W at the Σ7 (0001) twist grain boundary in hcp Ru, one solute atom per 1.33 nm² | GGA-PBEsol (remark: the same calculation in r2SCAN missed its lab check) | E_seg,min (from a bulk Ru substitutional site, negative if bound) -0.17 eV